Computed values

bis(1-dimethylamino-2-methyl-2-propoxo)nickel adsorbed on hydroxylated α-Al2O3(0001), with 15.3 bridging OH per nm², associative (non-dissociative) adsorption at 0.73 nm⁻² by ωB97M-V//r2SCAN+rVV10 (remark: not checked against measurements) → adsorption energy (negative if bound) -1.34 eV